DFT results

| Formula | Space group | Case | Theory | Remark | Ionization potential [eV] | measured |
|---|---|---|---|---|---|---|
| ZrBrCl | - | Se_Cl in a sheet, 8.33% Se doping | HISS | doubtful: the step to a band edge, which was taken from another method's bands, may not hold here | 4.99 | - |
| rhombohedral ordered Hg₀.₅Zn₀.₅O | No. 166 | (101̄0) surface, 5.5-Å-thick slab | HSE03 | - | 5.70 | - |
| orthorhombic BaNiO₂ | No. 63 | (100) surface, 11.3-Å-thick slab | r2SCAN | - | 2.88 | - |
| orthorhombic Cu₂SiS₃ | No. 36 | (100) surface, 10.8-Å-thick slab | LDA | - | 5.44 | - |
| orthorhombic PtSnS | No. 29 | (100) surface, 12.2-Å-thick slab | r2SCAN | - | 4.85 | - |
| orthorhombic CaY₂Se₄ | No. 74 | (110) surface, 5.8-Å-thick slab | HSEsol+SOC | - | 5.93 | - |
| monoclinic Y₄SnTe₄ | No. 12 | (010) surface, 4.3-Å-thick slab | r2SCAN | - | 4.62 | - |
| tetragonal BiOBr | No. 129 | two-dimensional (2D) nanosheet, number of layers: 1 | r2SCAN+rVV10 | - | 7.57 | BiOBr (P4/nmm): ionisation energy = 5.94 eV (as-prepared powder, UPS) |
| monoclinic Si | No. 11 | (010) surface, film thickness: 9.6 Å, termination: H | LDA | - | 5.08 | - |
| orthorhombic Pb₂SnS₃ | No. 71 | (100) surface, 8.3-Å-thick slab | TASK | - | 4.50 | - |
| Mg2GeO4 | Pbam | (010) surface, 9.0 Å film | LAK | - | 6.84 | - |
| rhombohedral Ge₅SSe₃Te | No. 160 | (112̄0) surface, 4.0-Å-thick slab | LDA | - | 5.11 | - |